At the Boltzmann equation in r²SCAN level, rhombohedral BaTiO3 (R3m, #160) (temperature: 600) shows a mean lattice thermal conductivity in r2SCAN at 600 K of 3.7 W/(m K). At the Boltzmann equation in r²SCAN level, high-temperature tetragonal NbO(PO4) (temperature: 600) shows a mean lattice thermal conductivity in r2SCAN at 600 K of 6 W/(m K), a lattice thermal conductivity in its worst direction at 600 K by the Boltzmann equation in r2SCAN of 5.11 W/(m K), a ratio of the best direction's lattice thermal conductivity to the worst's at 600 K by the Boltzmann equation in r2SCAN of 1.26, a mean width of the phonons, as a share of their frequency, at 600 K by the Boltzmann equation in r2SCAN of 3.3 % and a share of the lattice thermal conductivity that is tunnelling between modes at 600 K by the Boltzmann equation in r2SCAN of 8 %. According to Boltzmann equation in r²SCAN, ferroelectric orthorhombic ZrO2 (temperature: 600) has a mean lattice thermal conductivity in r2SCAN at 600 K of 4.7 W/(m K). At the Boltzmann equation in r²SCAN level, scheelite ZrGeO4 shows a mean lattice thermal conductivity in r2SCAN at 600 K of 6.7 W/(m K). At the Boltzmann equation in r²SCAN level, CeThO4 (P4/mmm, #123) (temperature: 600) shows a mean lattice thermal conductivity in r2SCAN at 600 K of 5.1 W/(m K), a lattice thermal conductivity in its worst direction at 600 K by the Boltzmann equation in r2SCAN of 4.56 W/(m K), a ratio of the best direction's lattice thermal conductivity to the worst's at 600 K by the Boltzmann equation in r2SCAN of 1.19, a mean width of the phonons, as a share of their frequency, at 600 K by the Boltzmann equation in r2SCAN of 5.3 % and a share of the lattice thermal conductivity that is tunnelling between modes at 600 K by the Boltzmann equation in r2SCAN of 10 %. At the Boltzmann equation in r²SCAN level, A-type Y2O3 (P-3m1, #164) (temperature: 600) shows a mean lattice thermal conductivity in r2SCAN at 600 K of 3 W/(m K).